Calculated properties

Ni (nickel) [Fm-3m, No. 225], sulfur at an interstitial site ($\mathrm{S_{i}}$), ferromagnetic, H$_{2}$S and H$_{2}$ partial pressures of 1 bar each, assuming no compound formation
functional: r2SCAN on rescaled RPBE geometries
remark: not checked against measurements; this functional tends to overestimate metals' moments
log₁₀ c$_{eq}$ (dissolved S atoms per host atom, T = 100 °C): -39.1
log₁₀ c$_{eq}$ (dissolved S atoms per host atom, T = 400 °C): -23.0
log₁₀ c$_{eq}$ (dissolved S atoms per host atom, T = 800 °C): -15.4

TiSi$_{2}$ (titanium disilicide) [Cmcm, No. 63], sulfur at an interstitial site ($\mathrm{S_{i}}$), P_H$_{2}$S = P_H$_{2}$ = 1 bar, solid solution only, compounds not considered
functional: PBEsol on rescaled r2SCAN geometries
remark: not checked against measurements
log₁₀ c$_{eq}$ (dissolved S atoms per host atom, T = 100 °C): -66.6
log₁₀ c$_{eq}$ (dissolved S atoms per host atom, T = 400 °C): -38.1
log₁₀ c$_{eq}$ (dissolved S atoms per host atom, T = 800 °C): -24.8

Ta$_{2}$N (ditantalum nitride) [P-31m, No. 162], sulfur at an interstitial site ($\mathrm{S_{i}}$), host N forced off its site and replaced there by S, exposed to 1 bar S$_{2}$ gas, compound formation suppressed
functional: r2SCAN+rVV10 on rescaled r2SCAN geometries
remark: not checked against measurements; the lowest interstitial has a host atom off its site, which may take a high barrier to reach; in the undisturbed crystal it would dissolve less, bind to vacancies more strongly and perhaps move faster
log₁₀ c$_{eq}$ (dissolved S atoms per host atom, T = 100 °C): -32.8
log₁₀ c$_{eq}$ (dissolved S atoms per host atom, T = 400 °C): -20.6
log₁₀ c$_{eq}$ (dissolved S atoms per host atom, T = 800 °C): -14.9

MoSi$_{2}$ (molybdenum disilicide) [I4/mmm, No. 139], sulfur at an interstitial site ($\mathrm{S_{i}}$), 1 bar S$_{2}$ atmosphere, in the absence of compound formation
functional: DFT (r2SCAN)
remark: not checked against measurements
log₁₀ c$_{eq}$ (dissolved S atoms per host atom, T = 100 °C): -84.9
log₁₀ c$_{eq}$ (dissolved S atoms per host atom, T = 400 °C): -49.2
log₁₀ c$_{eq}$ (dissolved S atoms per host atom, T = 800 °C): -32.6

Co (cobalt) [Fm-3m, No. 225], vacancy-trapped sulfur, FM, equilibrium vacancies, p(H$_{2}$S) = p(H$_{2}$) = 1 bar, compound formation neglected
functional: PBEsol on rescaled RPBE geometries
remark: not checked against measurements; it has a very soft mode at the vacancy, so its vibrations are rough; beyond the dilute limit, so only a formal value
log₁₀ c$_{eq}$ (dissolved S atoms per host atom, T = 800 °C): -1.7

TaN (tantalum nitride) [P-6m2, No. 187], sulfur at an interstitial site ($\mathrm{S_{i}}$), host N forced off its site and replaced there by S, exposed to 1 bar S$_{2}$ gas, compound formation suppressed
functional: RPBE on rescaled r2SCAN geometries
remark: not checked against measurements; the small cell strains the interstitial, raising its energy
log₁₀ c$_{eq}$ (dissolved S atoms per host atom, T = 100 °C): -86.8
log₁₀ c$_{eq}$ (dissolved S atoms per host atom, T = 400 °C): -50.4
log₁₀ c$_{eq}$ (dissolved S atoms per host atom, T = 800 °C): -33.4